CaSnWO₆ [P3̄1c, #163] by r2SCAN -> elastic tensor component C11 246 GPa, elastic tensor component C12 125 GPa, elastic tensor component C13 58.6 GPa, elastic tensor component C33 105 GPa, elastic tensor component C44 43.2 GPa, elastic tensor component C15 12.2 GPa
ScMgRhSn [F4̄3m, #216] by r2SCAN -> elastic tensor component C11 128 GPa, elastic tensor component C12 105 GPa, elastic tensor component C44 78.4 GPa
Al2GeO4(OH)2 [C2/c] by r2SCAN -> elastic tensor component C44 85.8 GPa, elastic tensor component C55 59.5 GPa, elastic tensor component C66 100 GPa, elastic tensor component C15 10.4 GPa, elastic tensor component C25 -28.6 GPa, elastic tensor component C35 -7.4 GPa
Au₃In₂Sb₂ [C2/m, #12] by r2SCAN -> elastic tensor component C46 10.1 GPa
Cs₂RhAgH₆ [P3̄m1, #164] by r2SCAN -> elastic tensor component C11 30.9 GPa, elastic tensor component C12 12.9 GPa, elastic tensor component C13 1.8 GPa, elastic tensor component C33 114 GPa, elastic tensor component C44 2.6 GPa, elastic tensor component C14 -0.6 GPa
SrWON₂ [P1, #1] by r2SCAN -> elastic tensor component C44 75.4 GPa, elastic tensor component C55 71.8 GPa, elastic tensor component C66 104 GPa, elastic tensor component C14 -9.6 GPa, elastic tensor component C15 -6.4 GPa, elastic tensor component C16 0.2 GPa
Ti5Ta2Nb4 [C2/m] by r2SCAN -> elastic tensor component C46 1.4 GPa
Ca₃Au₄Ga₇ [C2/m, #12] by r2SCAN -> elastic tensor component C11 134 GPa, elastic tensor component C12 51.1 GPa, elastic tensor component C13 47.2 GPa, elastic tensor component C22 126 GPa, elastic tensor component C23 64.5 GPa, elastic tensor component C33 109 GPa